DFT results

Crystal & Space group & experimental value & Theory & Result \\
\hline
BiIr2SbS2 & P21 & - & r2SCAN meta-GGA & ρ$_{calc}$ 11.22 g/cm^3; formation energy ΔE$_{cp}$ relative to the most competing phases 6 meV/atom; energy of cohesion 4.60 eV atom⁻¹ \\
ordered Cs$_2$Si$_2$Te$_{1.5}$Se$_{3.5}$ & Cc & - & r2SCAN+rVV10 & ρ$_{calc}$ 3.96 g/cm^3; formation energy ΔE$_{cp}$ relative to the most competing phases 3 meV/atom; energy of cohesion 3.60 eV atom⁻¹ \\
MgZn5Be4S10 & Cm & - & r2SCAN meta-GGA & ρ$_{calc}$ 3.33 g/cm^3; formation energy ΔE$_{cp}$ relative to the most competing phases 38 meV/atom; energy of cohesion 3.80 eV atom⁻¹ \\
TaFeCo$_4$ & P3m1 & - & r2SCAN meta-GGA & ρ$_{calc}$ 10.66 g/cm^3; formation energy ΔE$_{cp}$ relative to the most competing phases 100 meV/atom; energy of cohesion 5.30 eV atom⁻¹; DOS at E$_F$ 0.50 per eV per atom \\
CH & R$\bar{3}$m & - & rev-vdW-DF2 & ρ$_{calc}$ 1.67 g/cm^3; formation energy ΔE$_{cp}$ relative to the most competing phases 37 meV/atom \\
BaGeSi & P3m1 & - & r2SCAN meta-GGA & ρ$_{calc}$ 4.25 g/cm^3; formation energy ΔE$_{cp}$ relative to the most competing phases 84 meV/atom; energy of cohesion 3.99 eV atom⁻¹ \\
FeCo2Ni3Pt3 & C2 & - & r2SCAN meta-GGA & ρ$_{calc}$ 13.77 g/cm^3; energy of cohesion 5.16 eV atom⁻¹; DOS at E$_F$ 0.719 per eV per atom \\
Ge$_{31}$Si & R$\bar{3}$m & - & r2SCAN meta-GGA & ρ$_{calc}$ 5.20 g/cm^3; formation energy ΔE$_{cp}$ relative to the most competing phases 0 meV/atom; energy of cohesion 3.90 eV atom⁻¹ \\
CuCd$_2$AlTe$_4$ & I$\bar{4}$ & - & r2SCAN+rVV10 & ρ$_{calc}$ 5.61 g/cm^3; formation energy ΔE$_{cp}$ relative to the most competing phases 3 meV/atom; energy of cohesion 3.02 eV atom⁻¹ \\
scandium disilicate & P2$_1$/c & Sc2Si2O7 (thortveitite, C2/m): density = 3.3 g/cm³ & r2SCAN meta-GGA & ρ$_{calc}$ 3.42 g/cm^3; formation energy ΔE$_{cp}$ relative to the most competing phases -27 meV/atom; energy of cohesion 6.83 eV atom⁻¹ \\
Tc8BC & P-6m2 & - & DFT (PBEsol) & ρ$_{calc}$ 10.78 g/cm^3; formation energy ΔE$_{cp}$ relative to the most competing phases 77 meV/atom; DOS at E$_F$ 0.70 per eV per atom \\
Fe2Si3 & P-4c2 & - & r2SCAN meta-GGA & ρ$_{calc}$ 5.55 g/cm^3; formation energy ΔE$_{cp}$ relative to the most competing phases 106 meV/atom; energy of cohesion 4.84 eV atom⁻¹ \\